Simulation summary

Formula, Functional, Remark, Activation barrier relative to the adsorbed reactant [eV]
"loss of one H atom from adsorbed Ti(NH₂)I₄ to the N/Ti-terminated TiN(100) surface, leaving Ti(NH)I₄* and H*", rev-vdW-DF2, this method missed its lab check, 1.20